According to PBE0@PBE, GaAl2PAs2 [Imm2] (-3% biaxial strain in the (100) plane) has a calculated Eg of 2.2 eV.
According to PBE0@PBE, BaSrZr2O6 [Imm2] (under uniaxial strain of +2% in the [100] direction, other dimensions fixed) has a calculated Eg of 6.0 eV.
According to BEEF-vdW, Sc2MnCuSi4 [Amm2] has a calculated Eg of 0.0 eV.
At the LAK level, Sb3Al2P4As [R3m] shows a calculated Eg of 0.0 eV.
According to B3LYP, La4SnPbO10 [P2/m] ([010] axis strained uniaxially by +1.5%) has a calculated Eg of 3.0 eV.
At the r²SCAN level, In8P7Sb [P-4m2] (same cell size and shape as In8As7Sb) shows a calculated Eg of 0.2 eV.
At the HSE06 level, K2NaAg3C6 [C2/m] shows a calculated Eg of 3.1 eV.
At the GFN1-xTB (tight binding) level, Pb2Si5C4Ge3 [R3m] (under an applied pressure of 1 GPa) shows a calculated Eg of 0.0 eV.